Calculated properties

formula	symmetry	functional	remark	result
La6MnZnN2	I4/mmm	DFT-r2SCAN	-	N(E) within ~0.4 eV of EF 0.778 states/eV per atom; spin polarisation near the Fermi level -14.52 %; largest on-site spin moment 4.556 μB
KInS2	I-4m2	WC	doubtful: it includes the strain energy of another functional's geometry	E_f -0.92 eV per atom